Compound	Space group	Case	Functional	Remark	Result
tetragonal phosphonium bromide	P4/nmm	(112)-oriented surface	r²SCAN+rVV10	-	surface energy 0.39 J m-2
orthorhombic potassium metaphosphate	Pnma	-	diffusion Monte Carlo on cohesion (with LDA's fixed nodes, against r²SCAN)	-	DMC correction to the cohesive energy 0.03 eV per atom
hexagonal LiMnO$_{4}$·3H$_{2}$O	P6$_{3}$mc	-	the RPA on the volume (on r²SCAN's orbitals)	-	V$_{0}$ (RPA) 9.14 Å^3/atom
cubic magnesium silicide	Fm$\bar{3}$m	(111)-oriented surface	r2SCAN	-	semi-local DFT ionization potential (IP) 3.24 eV; electron affinity χ from a semilocal functional 2.80 eV
orthorhombic Co$_{6}$Fe$_{5}$Si	Immm	-	r2SCAN	-	D$_{calc}$ 8.09 g/cm^3; energy above the convex hull of competing phases 13 meV/atom; cohesive energy of the solid 4.97 eV per atom; density of states at the Fermi level 0.29 per eV per atom
C14 Laves phase ScTc2	P63/mmc	-	r2SCAN	-	formation energy per atom -0.33 eV per atom
Cu6CdO8	Fm-3m	-	r2SCAN	the magnetic order is undecided	highest magnetic moment on any atom 0.45 Bohr magnetons; magnetization 0.11 T; spin polarization ratio at the Fermi energy (absolute value) 28 %; min(E$_{non}$-FM) − E$_{FM}$ -8 meV per magnetic atom
tetragonal cesium hexachloromolybdate(IV)	I4/mmm	-	r2SCAN	-	shear modulus 7 GPa; Young's modulus of elasticity 17 GPa
tetragonal GaZn$_{2}$Ti$_{3}$	P4/mmm	-	r²SCAN+rVV10	-	V/N 15.3 Å^3/atom
MgZnS2	P-4m2	-	the RPA on formation and cohesion (on r²SCAN's orbitals)	-	cohesive energy E$_{coh}$ from ACFDT-RPA 3.34 eV per atom; formation energy E$_{f}$ at the RPA level -1.356 eV per atom
orthorhombic Nb$_{13}$Ti$_{3}$	Amm2	-	r2SCAN	-	D$_{calc}$ 7.85 g/cm^3; energy above the convex hull of competing phases 23 meV/atom; cohesive energy of the solid 6.08 eV per atom; density of states at the Fermi level 1.50 per eV per atom
monoclinic GaCo$_{2}$Fe$_{8}$	C2/m	-	PBEsol+DMFT at 600 K with a fixed double counting	-	magnetic-ion PDOS normalized to the total DOS at the poorer DMFT gap edge (0 when the gap is absent or determined by a wide band) 0.00 %; DMFT average long-lived local moment per Fe atom 1.89 Bohr magnetons
triclinic (C$_{4}$H$_{4}$N$_{2}$)(C$_{2}$I$_{2}$)	P$\bar{1}$	-	HSE06	-	calculated band gap E$_{g}$ 3.38 eV
VNiSi	Pnma	double counting: fixed, bands: r2scan, kelvin: 600	r²SCAN+DMFT at 600 K with a fixed double counting, paramagnetic	-	calculated paramagnetic-phase band gap from dynamical mean-field theory 0.0 eV; mass renormalisation factor within DMFT 1.36; DMFT Sommerfeld coefficient per mole of formula units 7.3 mJ/(mol K²); maximum single-axis long-lived local moment of the paramagnetic phase from DMFT 0.35 Bohr magnetons; maximum DMFT instantaneous local moment √⟨m_z²⟩ 1.91 Bohr magnetons
Fe4Al3Si	P4/mmm	-	the RPA on formation and cohesion (on r²SCAN's orbitals)	-	cohesive energy E$_{coh}$ from ACFDT-RPA 4.13 eV per atom; formation energy E$_{f}$ at the RPA level -0.258 eV per atom
LiBa2GaS4	P21/m	-	r²SCAN+rVV10	-	D$_{calc}$ 4.03 g/cm^3; energy above the convex hull of competing phases -8 meV/atom; cohesive energy of the solid 4.53 eV per atom